DFT results

| Crystal | Symmetry | System | Functional | Remark | Result |
|---|---|---|---|---|---|
| ordered In0.5Al0.5P | P-4m2 | external pressure of 2 GPa | r²SCAN | - | volume per atom 22.4 A^3/atom |
| Ag2 As1 Mn2 S6 | C2/m | C2/m chemical order, 67% hetero-pairs | GGA-PBEsol | not the ground state | a-axis length 5.943 Å; cell parameter along the b axis 10.03 Å; cell parameter along the c axis 7.155 Å; ρ 4.692 g/cm^3; average nearest-neighbor distance ⟨dNN⟩ 2.291 Å |